Crystal, Space group, System, Method, Result
Zn3S2Te, P3m1, -1.5% biaxial strain in the (0001) plane, HSE06, calculated VBM–CBM gap 1.20 eV
ordered Hf0.5Zr0.5O2, "P-4m2, No. 115", P = 5 GPa, r²SCAN, "lowest Γ-point phonon frequency excluding acoustic modes (imaginary reported as negative) 110.3 cm-1; lattice thermal conductivity at 300 K, averaged over x, y and z 5.470 W/(m K); lattice thermal conductivity κ⊥ (normal to c) at 300 K 5.997 W/(m K); c-axis κ_lat at 300 K 4.415 W/(m K); orientation-averaged phonon thermal conductivity at 300 K for isotopically pure material 5.480 W/(m K)"
Sn7Se2Te5, "C2/m, No. 12", -, MACE-MPA-0 (machine-learned potential), ΔEf -0.34 eV atom⁻¹
SnGe12Si3, P3m1, -, GGA-PBEsol, ΔEf 0.04 eV atom⁻¹